At the HSE06 ΔSCF on r²SCAN geometries level, an O atom (neighbours Ga at 2.00 Å (which has 4 O), In at 2.05 Å (4 O), In at 2.09 Å (6 O); 2.55 Å from the defect) at interstitial H (charge -1; as H on metal; nearest metals Ga at 1.7 Å, Zn at 1.8 Å, Ga at 3.1 Å, In at 3.4 Å and In at 3.5 Å) in low-density non-crystalline InGaZnO4 (mass density 4.75 g/cm³) (remark: not checked against measurements; a learned potential made the glass; usually not the lowest form at this charge; without the cell's charged background, about 0.2 eV higher per unit of positive charge) shows an O 1s BE shift vs. mean O BE of the defect-free film of -0.36 eV.